{"formula": "MoSi₂ (molybdenum disilicide)", "sg": "I4/mmm, tetragonal", "case": "free-standing (101) slab, 0.59 nm thick,, 6 atomic layers, Si termination top and bottom, bulk-truncated d12(Si–Mo) = 0.99 Å, ordered N adatoms (7.4 nm⁻²) on the top face only", "xc": "r²SCAN", "remark": "partly reconstructed from the ideal cut; magnetic here, unlike the bulk, perhaps spuriously; functionals differ widely on its moments", "largest atomic magnetic moment [μB]": 0.24, "lowest atomic magnetic moment (negative if opposed to the largest) [μB]": -0.01, "net sum of the atomic magnetic moments (per 7-atom cell) [μB]": 0.25}
{"formula": "amorphous Ga-Zn oxide (Ga:Zn = 5:1)", "case": "O atom (bonded to 2 Ga and 1 Zn; 3.26 Å from the defect) at interstitial H (charge +1; as a hydroxyl; nearest metals Ga at 2.4 Å, Ga at 2.4 Å, Ga at 2.8 Å, Ga at 3.0 Å and Ga at 3.1 Å)", "xc": "r²SCAN", "remark": "such values missed their lab check; a learned potential made the glass", "quadrupole coupling C_Q of ¹⁷O [MHz]": 4.42, "field-gradient asymmetry η": 0.80}